As on Ga's site near the interface of Al2O3 on cation-terminated In0.5Ga0.5As(001), 0.6 Å into the In0.5Ga0.5As from interface 1, the upper cation-terminated (001) face of In0.5Ga0.5As against Al2O3, at a site bonded to 2 As + 2 O by HSE06 (remark: one site in one model; one charge is only metastable; this method missed its lab check) → ε(-1/-2) − E_VBM, In0.5Ga0.5As 1.62 eV, (-1/-2) charge transition level below the CBM of In0.5Ga0.5As -1.10 eV, thermodynamic charge-state transition energy (-1/-2) measured from the valence band top of amorphous Al2O3 3.98 eV, conduction band minimum of amorphous Al2O3 minus the (-1/-2) charge transition level 1.46 eV
β-trisilicon tetranitride, Bi_{Si} center, charge -2, spin 1/2, about Cs symmetry, nucleus: N with 3 Si at 1.74 to 1.75 Å, 3.3 Å from the atom with the most spin, mean of 2 alike by PBEsol on HSE06 geometries → ¹⁴N isotropic hyperfine coupling constant 4.14 MHz, ¹⁴N anisotropic hyperfine constant b (A∥ = a + 2b) 0.71 MHz, CQ(¹⁴N) -2.22 MHz, site spin magnetisation (Voronoi-cell integration) 0.025 electrons
rutile TiO2 with 1 In for Ti and 1 P for Ti in 16 formula units, lowest arrangement found, stress-free, space group Cm, the ideal rutile cell's axes a ≤ b by LDA (remark: not checked against measurements; undoped rutile TiO2 comes out much too soft; includes local shifts around the defects) → mean polar displacement Δ_Ti along a 0.010 angstrom, average polar displacement of Ti along b 0.010 angstrom, average c-axis polar displacement of titanium atoms 0.015 angstrom
P-4m2 Si3Ge with 1.9×10²⁰ Sb atoms/cm³ occupying 0.521% of the Si positions, long-range-ordered alloy, q = 0 dopant with periodic images, nearest neighbors 2 Si and 2 Ge, r2SCAN lattice of the undoped host, site point group mm2, no SOC by r2SCAN (remark: the same calculation in HSE06 missed its lab check; another form is close in energy, and other methods may prefer it) → calculated electron-induced band gap change in the pristine host (jellium model, equal carrier density) 0.001 eV
Al vacancy near the SiO2/polar-Al0.25Ga0.75N interfaces, Al0.25Ga0.75N side of interface 1 (metal face (0001), against SiO2), 5.8 Å deep, coordinated by 4 N by HSE06 (remark: one site in one model) → total spin moment in charge state 0 3 Bohr magnetons, shortest distance between N atoms on opposite sides of the vacancy, charge state 0 3.40 angstrom, Hirshfeld spin population of the most spin-polarized atom, N, charge state 0 0.72 Bohr magnetons
a single Ag adatom at an A step (with a square microfacet) of Al(111) by transition-state theory on r2SCAN+rVV10 (remark: this method missed its lab check on barriers) → k_hop,down per path (T = 25 °C) 4.4e+09 s⁻¹, k_hop,down per path (T = 100 °C) 1.4e+10 s⁻¹, k_hop,down per path (T = 250 °C) 5.5e+10 s⁻¹
α-molybdic anhydride in Pnma, B_{Mo} center by HSE06 (remark: this charge state isn't settled) → distance between B and its nearest neighbor O in the +3 charge state 1.35 angstrom, off-center displacement of B (charge state +3) 1.46 angstrom
standard-density a-SiO2 network prepared by the bond-switch technique, one HF molecule, deepest energy well in a single cell, centered 2.64 Å from the closest atom of the undisturbed matrix, with a closest contact of 1.75 Å between H and O by rev-vdW-DF2 on r2SCAN+rVV10 geometries (remark: not checked against measurements; the glass is a bond-switching model) → solution energy E_sol (gas-phase reference, negative = bound) -0.43 eV
the reaction C6H6* → cyclo[CCHCHCHCHCH]* + H* on Si-terminated tetragonal WSi2(112) precovered with 14.5 Si per nm², 1.24 nm² cell by harmonic transition-state theory on RPBE//rev-vdW-DF2 (remark: the layer rearranges into a lower form than its reference; an adsorbed state may be short-lived; the search may have missed a lower arrangement of the layer; the reactant is unbound in this method, so this means little) → log10 k_fwd (s⁻¹) at 200 °C 6.1, log10 k_fwd (s⁻¹) at 300 °C 7.4, log10 k_fwd (s⁻¹) at 400 °C 8.3
wurtzite GaN in P63mc, Cd on Ga's site next to Ge on Ga's site, charge +1, spin 1/2, about C1 symmetry, nucleus: Cd with 4 N at 2.13 to 2.27 Å, part of the defect, 2.27 Å from the atom with the most spin by HSE06 → site spin magnetisation (Voronoi-cell integration) 0.041 electrons, s-orbital spin population in the atom's PAW sphere -0.017 electrons, spin-up minus spin-down p occupation in the atom's PAW sphere 0.024 electrons, d-orbital spin population in the atom's PAW sphere 0.041 electrons, f-projected spin magnetization within the atom's PAW sphere 0.003 electrons
Nb3B4 in Immm by r2SCAN + SOC (remark: not checked against measurements) → product of bulk resistivity and electron mean free path for current along a, with constant mean free path 8.79 ×10⁻¹⁶ Ω m², resistivity–mean free path product for transport along b, constant-λ approximation 11.0 ×10⁻¹⁶ Ω m², resistivity–mean free path product for transport along c, constant-λ approximation 12.6 ×10⁻¹⁶ Ω m², directionally averaged resistivity–mean free path product, constant-λ approximation 10.6 ×10⁻¹⁶ Ω m²
ordered In0.25Al0.75As in P-43m, Zn_{i} center, ordered alloy by r2SCAN with HSE06 band edges (remark: a further charge may be stable; a lower state may be missing) → max. stable charge state q 2 e, q_min (lowest stable charge state) 0.00 e
trinickel silicide (Ni3Si) in Pm-3m, interstitial I (I_{i}) diffusion, host Si pushed off its site and replaced by I in the relaxed initial state by r2SCAN+rVV10 + harmonic transition-state theory on rescaled r2SCAN geometries and vibrations (remark: not checked against measurements; the lowest interstitial has a host atom off its site, which may take a high barrier to reach; the whole cell distorts with the interstitial, so it may depend much on the cell's size; the small cell strains the interstitial, raising its energy; the small cell strains the saddle, raising its energy; one saddle of the network is mostly a move of host atoms, with an assumed prefactor; a lower path may have been missed; most of the impurity would be trapped at vacancies, so a measured diffusivity would be lower; reaching this path from the most stable site may cost more) → log10 of the diffusion coefficient in m²/s at 100 °C -36.7, log10 of the diffusion coefficient in m²/s at 400 °C -24.0, log10 of the diffusion coefficient in m²/s at 800 °C -18.1, diffusion Ea (local Arrhenius slope, 400 °C) 2.12 eV, common logarithm of the diffusion frequency factor D₀ in m²/s at 400 °C -8.1
bilayer of α-In2Se3-type Al2Te3 (fourfold side down) on α-In2Se3-type Al2Te3 (fourfold side up) sliding from AcBbA BaAcB to AcBbA CbBaC stacking, atomic planes listed from the bottom, A/B/C for anions and a/b/c for cations by rev-vdW-DF2 (remark: not checked against measurements) → unit-cell parameter frozen at the single-layer value 4.094 angstrom
NH2 adsorbate on hydroxylated α-phase Al2O3(0001) with surface densities of 5.1 nm⁻² terminal OH and 5.1 nm⁻² bridging OH, molecular adsorption, coverage 0.73 nm⁻² by r2SCAN+rVV10 (remark: not checked against measurements; at best metastable, as a reacted form is lower in r2SCAN+rVV10; a bond of the surface opens) → adsorption energy E_ads (negative = exothermic) -1.06 eV
aqueous Si-O scission with OH⁻ as the etching species (Si(OSiH3)(OH)2-OSiH3 cluster for SiO2), no further explicit waters, etchant at 1 mol/L, associative path by LC-ωPBE-D3(BJ)/SMD//B3LYP-D4 (remark: this method missed its lab check; the change with temperature is unreliable; with so few waters the barrier may be far off) → log10 of the per-bond transition state theory rate in s⁻¹ at 80 °C in 1 M etchant 3.6
substitutional Sb on the Si site at the Si-terminated NiSi2(111)/Ta-terminated WC-type TaN(0001) coincidence interface, 1 solute per 0.88 nm², 7:12 surface unit cell match, twist angle 10.9°, TaN strain -1% and -1% by r2SCAN (remark: this method missed its lab check; an idealized interface, with no sites tried inside the TaN; the host has moments that may be an artifact; the conductor would break within itself first) → Rice-Wang ΔW_sep per solute, solute retained on the cleaved NiSi2 surface (< 0 embrittling) -1.68 eV, change in ideal work of separation per unit area on solute segregation, solute remaining on the NiSi2 surface -0.31 J/m2
amorphous In-Zn oxide (In:Zn = 2:1), O atom (neighbours Zn at 1.91 Å (which has 5 O), Zn at 1.92 Å (4 O), In at 2.24 Å (4 O); 3.1 Å from the defect) at an O vacancy (charge 0; the missing O was bonded to 3 In; nearest metals In at 1.3 Å, In at 1.7 Å, In at 3.4 Å, Zn at 3.5 Å and In at 3.5 Å), 1 eV broadening, energy scale calibrated to ZnO's measured peak by r2SCAN with half a core hole (remark: such values missed their lab check; a learned potential made the glass; the structure isn't a minimum in HSE06; it may ionize in a larger cell; includes a lasting rearrangement of the glass) → E_onset (O K-edge, σ = 0.25 Mb) 530.87 eV, O K-edge XAS intensity-weighted average energy (IWAE, 528–548 eV) 538.34 eV, energy position of peak 1 of 2 in the O K-edge X-ray absorption near-edge structure 534.2 eV, O K-edge absorption peak energy (2nd of 2 peaks) 539.6 eV
decomposition of adsorbed SiI3N(C(CH3)(NCH(CH3)2))(CH(CH3)2) to adsorbed SiI2N(C(CH3)(NCH(CH3)2))(CH(CH3)2) and an adsorbed iodine atom on the Co/Si-terminated (110) surface of CoSi2 by optB88-vdW//rev-vdW-DF2 (remark: the same calculation in rev-vdW-DF2 missed its lab check; a lower, chelated state may have been missed; further bonds break past the saddle) → ETS − EIS, with the adsorbed reactant as initial state 0.36 eV
ZrC in Fm-3m, Pd migration by the vacancy mechanism, on C's site, paired with a vacancy of C by optB86b-vdW on r2SCAN geometries (remark: the same calculation in r2SCAN missed its lab check) → activation energy for diffusion with a frozen-in vacancy concentration 3.01 eV
amorphous indium gallium oxide with an atomic In:Ga ratio of 1:5, Ga atom (neighbours O at 1.80, 1.83 and 1.85 Å; H at 1.71 Å; nearest metal Ga at 3.04 Å; 1.71 Å from the defect) at an O vacancy holding two H (charge +2; as one H on metal and a hydroxyl; the missing O was bonded to 3 Ga; nearest metals Ga at 1.9 Å, Ga at 1.9 Å, Ga at 3.1 Å, Ga at 3.8 Å and Ga at 3.9 Å) by HSE06 ΔSCF on r2SCAN geometries (remark: not checked against measurements; a learned potential made the glass; without the cell's charged background, about 0.2 eV higher per unit of positive charge) → Ga 2p core-level binding energy shift relative to the Ga average in the defect-free film 0.41 eV
1L-SnS2 on polar 1L-In2Te3 (α-In2Se3 type), (2×2)/(√3×√3)R30° supercell, polar layer strained to match, polarization pointing toward SnS2 on its tetrahedral side by optB86b-vdW (remark: not checked against measurements; rough, as the gap is nearly or fully closed; a negative gap means that bands overlap) → calculated band-gap energy -0.1 eV
amorphous gallium zinc oxide with an atomic Ga:Zn ratio of 1:1, O atom (bonded to 2 Ga and 1 Zn at 1.85 to 1.97 Å), quenched structure 6, no defects by LAK on r2SCAN geometries (remark: such values missed their lab check; a learned potential made the glass) → ¹⁷O C_Q 4.16 MHz
the third transition state in the aqueous cleavage of the Si-O bond of Si(OSiH3)F2-OSiH3 (a cluster model of SiO2) by F⁻, 1 further explicit water, etchant at 1 mol/L, associative path; at this point: Si-O breaks and H transfer by ωB97M-V/SMD//B3LYP-D4 → Wiberg bond index of the Si–O bond to the leaving group 0.34, net atomic charge of the silicon centre from intrinsic atomic orbitals 1.95 e, IAO charge on the leaving O -0.93 e
bare Ta(110), surface Ta atom (bonded to 10 Ta, and to 2 C and Mo of the adsorbate; level with the adsorbate-free surface's top heavy atom; one of 2 alike) beside intact adsorbed Mo(CO)6, coverage 0.81 per nm² by r2SCAN ΔSCF on r2SCAN+rVV10 geometries (remark: its lab check passed, but had no case like this) → binding energy of the Ta 4f7/2 photoemission line (zero at the Fermi level, calibrated using one measured line) 22.20 eV, Ta 4f7/2 core-level shift with respect to the substrate line 0.63 eV, Ta 4f7/2 core-level shift excluding final-state screening, relative to the same line of the substrate 0.45 eV, final-state contribution to the Ta 4f7/2 core-level shift relative to the substrate peak 0.18 eV
ordered Ga0.5Al0.5Sb in P-4m2, Cr_{Al} center, ordered alloy by HSE06 (remark: this method missed its lab check on levels) → E_ZPL (electron capture, initial charge 0) 0.70 eV, dFC (electron capture, initial charge state 0) 0.14 eV, average phonon energy ⟨ħω⟩ for electron trapping at a defect of charge 0 17 meV, lower-bound estimate of the Huang–Rhys parameter S for electron trapping in charge state 0 7.9, classical barrier for nonradiative electron capture in the 0 charge state 0.59 eV, Eem (radiative e⁻ capture, initial charge 0) 0.57 eV
reaction Rh(EtCp)(chd)* → Rh(EtCp)* + chd* on Rh(211) precovered with 7.9 O per nm², 1.78 nm² cell, chd: 1,3-cyclohexadiene by harmonic transition-state theory on rev-vdW-DF2 (remark: this method missed its lab check on clean surfaces' barriers; the layer rearranges into a higher form than its reference, and a lower one may exist; may be too fast, as any rise to the separated fragments isn't counted) → base-10 logarithm of the reaction probability per incident gas molecule at 300 °C, if not blocked by the layer 0.0
Rh2Si in Pnma, N_{i}-V_{Rh} associate, vacancy at the Rh 4c site, NN shell Si at 2.47 Å by r2SCAN + defect scattering theory (remark: not checked against measurements) → Tr(Δρ0)/(3c) (c → 0) 53.8 μΩ cm per at.%, Δρ0,a/c in the dilute limit 56.2 μΩ cm per at.%, specific residual resistivity along the b axis (dilute limit) 61.1 μΩ cm per at.%, dilute-limit defect resistivity per at.% for current along c 44.0 μΩ cm per at.%
the gas-phase dissociative electron attachment e⁻ + VEt4 → VEt3⁻ (rearranged) + C2H5 by r2SCAN-D4//ωB97X-D3(BJ) (remark: not checked against measurements) → minimum energy thermochemically required for the reaction at 0 K 1.29 eV
PF3 adsorbed on (110)-oriented, Al/Rh-terminated RhAl after prior adsorption of 4.0 Al(CH3) per nm², periodic surface cell of 1.01 square nanometres by r2SCAN+rVV10//rev-vdW-DF2 (remark: the same calculation in rev-vdW-DF2 missed its lab check on clean surfaces) → E_ads (negative if bound) -2.19 eV, weakening of adsorption relative to the clean surface (positive if weaker) -0.05 eV
β-Ga2O3 in C2/m, As on Ga's site, charge +1, spin 1/2, on the Ga site with 4 O at a mean 1.84 Å, about Cs symmetry, nucleus: As with 4 O at 1.77 to 1.92 Å, part of the defect and with the most spin by DD-PBE0 on HSE06 geometries (remark: this charge is never the stable one; the isotropic part lacks core polarization) → isotropic hyperfine coupling to arsenic-75 4826 MHz, ⁷⁵As dipolar hyperfine coupling A_dip (A∥ = A_iso + 2A_dip) 61.0 MHz
HfO2 in Pca21, Si on Hf's site next to Sr on Hf's site, charge -2, C1 symmetry, local vibrational mode: the 2nd highest of 3 by r2SCAN (remark: its lab check passed, but had no case like this) → ²⁸Si→³⁰Si isotope shift of the harmonic frequency for the defect's Si atom -7.6 1/cm